Computed values

ordered Mg0.75Zn0.25O (#47), (010) face, top layer Mg2O2, then MgZnO2, from the bulk band edges / HSE06 / EA: 0.7 eV
CdZn4Se5 (I-4m2), (001) surface, ending in half a plane of Zn over Se, Zn, Se and Cd, from the bulk band edges / HSE06 / EA: 3.9 eV